According to DFT-LDA, wurtzite AlN with Y on 33.3% of the cation sites ((0001) film at +1% biaxial strain, one quasi-random Al32Y16N48 cell, uniform polarization reversal through the layered hexagonal structure) has a ferroelectric polarization Ps along c, half of the total reversal 2P_s of 99.2 μC/cm².

According to r2SCAN meta-GGA, wurtzite ZnS doped with 41.7% Mg on the cation sites (stress-free, one quasi-random Zn28Mg20S48 cell, uniform polarization reversal through the layered hexagonal structure) has a ferroelectric polarization Ps along c, half of the total reversal 2P_s of 59.9 μC/cm².